Calculated properties

Q: What does LDA + Landauer transport give for L1₂ Al3Sc Σ3 (112)[1-10] symmetric tilt grain boundary with Co replacing Al (solute coverage 0.61 atoms/nm²) (remark: the same calculation in r2SCAN missed its lab check on pure metals' clean boundaries; what a magnetic solute adds depends strongly on the functional; the functionals differ on the solute's moment; may not be converged; its magnetic state is unsure)?
A: The solute-induced increase in specific grain boundary resistance is 0.21 fΩ m², the specific resistance is 1.94 fΩ m², the average reflection probability R is 52.2 % and the Landauer conductance per unit cross-sectional area is 0.2690 ×10¹⁵ S/m².

Task: estimate the LAK on r²SCAN geometries result for a Zn atom (bonded to 4 O and 1 H; to 4 O without the defect; 2.10 Å from the defect) at interstitial H (charge -1; as H on metal; nearest metals Ga at 1.6 Å, Zn at 2.1 Å, Zn at 2.8 Å, Ga at 2.9 Å and Zn at 3.5 Å) in amorphous Ga-Zn oxide (Ga:Zn = 2:1) (remark: such values missed their lab check; a learned potential made the glass; usually not the lowest form at this charge; includes a lasting rearrangement of the glass).
Answer: ⁶⁷Zn quadrupole coupling C_Q (eQV_zz/h) 39.4 MHz

Q: What does HSE06 give for substitutional Li on the Zn site next to a Ga-on-Zn antisite in IGZO (space group P2/m) (Ga and Zn ordered in rows, charge +1, spin 1/2, about C1 symmetry, nucleus: O with 2 Ga at 1.85 to 2.12 Å and 2 Zn at 2.05 to 2.06 Å, 2.62 Å from the atom with the most spin)?
A: The integrated p spin density inside the atomic PAW sphere is 0.058 electrons.

Task: estimate the RPBE result for a Si DB backed by three O atoms near the Si0.75Ge0.25(001)/SiO2 interface, Si0.75Ge0.25 strained to Si (3.6 Å into the amorphous SiO2 from interface 2, total charge 0, reaction: Si• + HF → Si-F + H) (remark: one path at one site in one model; not checked against measurements).
Answer: total-energy change from separated reactants to separated products -0.68 eV

Q: What does HSE06 give for substitutional Ge on the Ga site next to substitutional Ca on the Ga site in wurtzite gallium nitride (space group P6_3mc) (most favourable atomic arrangement for each defect charge) (remark: not checked against measurements)?
A: The relaxation volume ΔV_rel of the 0 charge state is 9.7 Å3, the biaxial strain coefficient of the formation energy, (001) plane, tensile strain positive, charge state q = 0 is -204 meV/% and the ∂E_form/∂ε for [100] uniaxial loading with free lateral relaxation, tensile strain positive, charge 0 is -69 meV/%.

Task: estimate the r²SCAN+rVV10 result for the reaction Me* → CH2* + H* (ligand's decomposition on a metal; following CH4 → Me* + H) on unpassivated Cu(111) surface (A = 0.88 nm² per surface cell).
Answer: E_a 1.36 eV and reverse activation energy 0.57 eV

Q: What does HSE06 give for Ag(i) diffusion in cubic scandium oxide (space group Ia-3) (path: the lowest for long-range travel, charge +1) (remark: a rival form or path lies close; not checked against measurements)?
A: The lowest eigenvalue of the saddle-point elastic dipole tensor relative to the orientation-averaged ground state (positive for lattice expansion) is -1.6 eV, the middle eigenvalue of ΔP = P_saddle − ⟨P_ground state⟩, with ⟨ ⟩ the average over orientations (positive for lattice expansion) is 5.7 eV and the largest principal value of the saddle-point elastic dipole tensor relative to the orientationally averaged ground-state dipole tensor (positive for lattice expansion) is 8.9 eV.

Task: estimate the DD-RSH-CAM result for substitutional Pt on the Si site in silicon carbodiimide nitride (space group Aea2) (remark: a charge may not be stable; the carriers may be the host's own).
Answer: highest stable charge state 2 e

Task: estimate the TASK result for P replacing Si near the interface of HfO2 on Si(001) (0.4 Å below the upper HfO2/Si(001) interface (interface 1), in the Si) (remark: one site in one model; one charge is only metastable; includes a wider rearrangement of the stack; the same calculation in HSE06 missed its lab check).
Answer: +1/0 CTL with respect to the VBM of Si 1.36 eV

Q: What does r2SCAN give for an In atom (bonded to 4 O; to 6 O without the defect; 2.23 Å from the defect) at an O vacancy holding one H (charge -1; as H on metal; the missing O was bonded to 4 In; nearest metals In at 1.5 Å, In at 2.1 Å, In at 2.2 Å, In at 2.5 Å and Zn at 3.7 Å) in amorphous oxide with a metal composition of In:Ga:Zn = 5:1:6 (remark: not checked against measurements; a learned potential made the glass; it may ionize in a larger cell; metals trap two of the electrons, and in HSE06 such forms are almost never as stable as charge +1; without the cell's charged background, about 0.2 eV higher per unit of positive charge; with the core hole its sign may differ)?
A: The initial-state In 1s core-level binding energy shift relative to the In average in the defect-free film is 0.23 eV and the In 1s binding energy shift in the initial-state approximation, relative to the same atom without the defect is 0.17 eV.

Q: What does r²SCAN with half a core hole give for an O atom (of a hydroxyl; neighbours In at 2.11 Å (which has 5 O), In at 2.12 Å (6 O); H at 0.973 Å; 0.97 Å from the defect) at interstitial H (charge +1; as a hydroxyl; nearest metals In at 2.7 Å, In at 2.7 Å, In at 2.8 Å, Ga at 3.0 Å and Ga at 3.4 Å) in In-Ga-O in the amorphous phase (In:Ga at. ratio 1:1) (spectral broadening 1 eV, measured ZnO peak used as the energy calibration standard) (remark: not checked against measurements; a learned potential made the glass)?
A: The oxygen K-edge photoabsorption cross section at peak 1 of 2 is 0.61 Mb and the peak absorption cross section at the oxygen K edge (2nd peak out of 2) is 1.23 Mb.

Q: What does optB86b-vdW give for bilayer HfS2 in antiparallel alignment as it slides from the AbC AcB to the AbC BaC configuration (8 GPa pressure applied perpendicular to the layers, first letter is the lowest site, anion sites in capitals) (remark: not checked against measurements)?
A: The τ_max for interlayer sliding is 1148 MPa.

Task: estimate the r2SCAN result for the Cu(111)/bcc Ta(110) CSL heterointerface containing Ga (substitution at the most open Cu site, coverage one solute per 0.78 nm², 14:10 surface-cell coincidence, twist 10.2°, Ta strained 3.1%/-2.7%) (remark: not checked against measurements; an idealized interface, with no sites tried inside the Ta).
Answer: energy change on moving the solute from a substitutional site in bulk Cu to the segregation site -0.17 eV

Task: estimate the DD-PBE0 on HSE06 geometries result for a Si-on-N antisite next to substitutional Hf on the Si site in beta-silicon nitride (charge 0, spin 1/2, on the N site with 3 Si at a mean 1.74 Å, about C1 symmetry, nucleus: Si with 1 N at 2.03 Å and 2 Si at 2.34 to 2.35 Å, part of the defect and with the most spin).
Answer: ∫(ρ↑ − ρ↓) dV over the atom's Voronoi cell 0.419 electrons

Q: What does r²SCAN+rVV10//rev-vdW-DF2 give for the reaction SiI* + H* → HI* + Si* on Si-terminated NiSi2(111) precovered with 15.6 Si per nm² (in-plane cell area 1.15 nm²) (remark: the same calculation in rev-vdW-DF2 missed its lab check on clean surfaces' barriers; an adsorbed state may be short-lived; the surface itself rearranges; no saddle, and the path may rise further)?
A: The E_max(proposed path) − E(separately adsorbed products) is 0.32 eV.

Task: estimate the r2SCAN result for interstitial F next to interstitial F in diamond-cubic Ge (space group Fd-3m) (at the measured lattice, charge 0, C2h symmetry) (remark: the cell may be too small).
Answer: shortest defect bond length d_F-Ge from a single-k-point calculation in the 64-site supercell 1.961 Å, d(F–Ge) (2nd shortest bond at the defect, 64-site cell, 1 k-point) 1.961 Å and net μ_spin 0 μB

Q: What does PBEsol give for Zr at the Rh/TiN coincidence phase boundary with (111) planes facing each other and Ti-terminated TiN (1.00 nm² of interface per solute atom, surface cell ratio 16:13, relative rotation 13.9°, residual TiN strain -0.4% / -0.4%) (remark: not checked against measurements; an idealized interface, with no sites tried inside the TiN)?
A: The minimum segregation energy over all sites, relative to a substitutional site in bulk Rh (negative if bound) is -0.04 eV.

Q: What does r²SCAN with half a core hole give for an O atom (neighbours Ga at 1.92 Å (which has 5 O), In at 2.09 Å (5 O), In at 2.16 Å (6 O), In at 2.47 Å (5 O); 3.69 Å from the defect) at an O vacancy (charge +2; the missing O was bonded to 2 In and 2 Ga; nearest metals In at 2.2 Å, Ga at 2.2 Å, Ga at 2.3 Å, In at 2.4 Å and In at 3.0 Å) in amorphous oxide with a metal composition of In:Ga:Zn = 3:2:1 (spectral broadening 1 eV, measured ZnO peak used as the energy calibration standard) (remark: such values missed their lab check; a learned potential made the glass; includes a lasting rearrangement of the glass)?
A: The O K-edge XANES onset energy at σ = 0.25 Mb is 531.68 eV, the E_centroid (O K-edge XAS, 528–548 eV) is 538.99 eV, the energy of the 1st of 3 peaks in the oxygen K-edge X-ray absorption spectrum is 532.9 eV, the energy of the 2nd of 3 maxima in the oxygen K-edge X-ray absorption spectrum is 537.8 eV and the hν at O K-edge XAS peak 3 of 3 is 546.1 eV.

Q: What does r2SCAN give for substitutional C on the O site in rock-salt magnesium oxide (total magnetic moment 1 μB for q = +3 and 2 μB for q = +2, metastable configuration at q = +2) (remark: it has rearranged away from the named sites; one charge is never the lowest (negative U); a lower electronic state was found; such values missed their lab check)?
A: The ΔE_rel at q = +3, initial geometry q = +2 is 1.47 eV, the mean number of phonons emitted (Huang–Rhys factor) on relaxing in charge state +3 from the charge +2 geometry is 34, the effective harmonic phonon energy of the q = +3 potential energy curve in the +3/+2 configuration coordinate diagram is 36 meV, the ΔE_rel at q = +2, initial geometry q = +3 is 1.51 eV, the mean number of phonons emitted (Huang–Rhys factor) on relaxing in charge state +2 from the charge +3 geometry is 32 and the effective harmonic phonon energy of the q = +2 potential energy curve in the +3/+2 configuration coordinate diagram is 40 meV.

Q: What does ωB97M-V/C-PCM//B3LYP-D4 give for the aqueous oxidation of the Ge-Ge bond of Ge(OGeH3)2(GeH3)-GeH3 (a cluster model of germanium under its native oxide) by peracetic acid (3 additional explicit water molecules, 1 M etchant, stepwise oxidation) (remark: this method missed its lab check; the change with temperature is unreliable; probably too high, as this functional overestimates saddles with a long O-O bond; ωB97M-V's barriers for Ge and SiGe are far above those from measured etch rates)?
A: The common logarithm of the transition-state theory (TST) rate per bond per second in 1 molar etchant at 80 °C is -3.3.

Q: What does r²SCAN-D4/SMD//B3LYP-D4 with 12 explicit outer waters give for the aqueous half-reaction [WOF2(OH)(H2O)2] + e⁻ ⇌ [WF2(OH)3(H2O)]⁻ (remark: the method's mean absolute error on like measurements is 0.30 V)?
A: The standard redox potential (vs. SHE) is -1.29 V.

Q: What does HSE06 ΔSCF on HSE06+D3(BJ) geometries give for a W atom (bonded to 1 H at 2.03 Å and 5 Se at 2.49 to 2.53 Å; bonded to the added H; 3.1 Å into the monolayer WSe2 from the other interface) at a Se vacancy with added 2 H (charge +2; 1.3 Å into the monolayer WSe2 from the interface) in a stack of amorphous HfO2/monolayer WSe2 stack (remark: atoms' shifts narrowly missed their lab check; one small model of the interface)?
A: The E_B(W 4f, with defect) − E_B(W 4f, same atom without defect) is 0.68 eV.

Task: estimate the RPBE on r²SCAN geometries result for one impact of a neutral 25 eV Cl atom on Si(100)-(2×1), with one F on each dimer atom (incident along the normal, on a line that passes 1.31 Å from Si 2.5 Å below the top and 0.63 Å from Si 3.9 Å below the top, slab at 0 K, at the moment of the greatest force on the projectile) (remark: not checked against measurements; one trajectory, not a mean).
Answer: potential energy referenced to the undisturbed surface and a distant projectile 11.54 eV

Q: What does DD-PBE0 on HSE06 geometries give for a vacant O site next to substitutional Ga on the Sn site in tetragonal rutile tin dioxide (charge +2, spin 1/2, about Cs symmetry, nucleus: O with 1 Ga at 2.19 Å and 2 Sn at 2.20 to 2.21 Å, with the most spin)?
A: The a_iso(¹⁷O) is -52.9 MHz, the anisotropic part b of the ¹⁷O hyperfine interaction (A∥ = a_iso + 2b) is -132 MHz, the oxygen-17 quadrupole coupling constant (QCC) is -13.2 MHz and the ∫(ρ↑ − ρ↓) dV over the atom's Voronoi cell is 0.903 electrons.